DFT results

Within HSE06, Ga at the In position in monoclinic InTlK2O4 (space group P2/m) (1/4 substitution) is found to have a substitution energy of -0.10 eV.
Sn at the Al position (site 2 of 3) in orthorhombic Al3P2As (space group Cmc21) (1/36 substitution) was studied in r2SCAN, where its substitution energy equals 2.38 eV.
S at the P position in tetragonal ScSrP (space group P4/nmm) (1/8 substitution) was studied in r²SCAN+rVV10, where its substitution energy equals -0.80 eV.
I at the Se position in trigonal BiLa3Se2 (space group P-3m1) (1/8 substitution) was studied in r²SCAN+D4, where its substitution energy equals 1.77 eV.
Ni at the In position in a sheet of GaInTe2 (1/9 substitution) was studied in PET-OMat-S (machine-learned potential), where its substitution energy equals 1.65 eV.
S at the O position in orthorhombic IrSc3O (space group Cmcm) (1/6 substitution) was studied in HSE06, where its substitution energy equals 3.01 eV.
Cd at the Sb position in orthorhombic Sb2Te3 (space group Fdd2) (1/12 substitution) was studied in LDA (remark: doubtful: it includes the strain energy of another functional's geometry), where its substitution energy equals 0.13 eV.
Cu at the Au position (14-fold site) in tetragonal Au6CaSi2 (space group P4/mmm) (1/24 substitution) was studied in vdW-DF-cx (remark: doubtful: it includes the strain energy of another functional's geometry), where its substitution energy equals 0.25 eV.
Within r²SCAN+D4, Ga at the In position (site 7 of 8) in monoclinic In8Te3Se3S2 (space group Pm) (1/16 substitution) is found to have a substitution energy of 0.23 eV.
W at the Ta position in monoclinic TaSc2MgN4 (space group P2/m) (1/4 substitution) was studied in r²SCAN+SOC (remark: doubtful: it includes the strain energy of another functional's geometry), where its substitution energy equals 2.26 eV.
Within r²SCAN+rVV10, As at the Sn position in trigonal SnGaBaH (space group P3m1) (1/9 substitution) (remark: doubtful) is found to have a substitution energy of -0.24 eV.
Au at the Sb position in famatinite Cu3SbS4 (1/4 substitution) was studied in SevenNet-l3i5 (machine-learned potential), where its substitution energy equals 1.33 eV.
Sr at the Gd position in cubic Gd4Sb3 (space group I-43d) (1/16 substitution) was studied in PBEsol, where its substitution energy equals 0.33 eV.
Si at the Ga position (site 2 of 3) in monoclinic Ga6Fe6Sc (space group C2/m) (1/12 substitution) was studied in r²SCAN+rVV10 (remark: doubtful: it includes the strain energy of another functional's geometry), where its substitution energy equals -0.09 eV.
Within HSE06, Pb at the Ga position in tetragonal Ga4InSb5 (space group I-4) (1/12 substitution) is found to have a substitution energy of 1.47 eV.
Within r2SCAN, Bi substituting for P in Ru2As3P (space group Pm) (1 in 4) is found to have a substitution energy of 1.84 eV.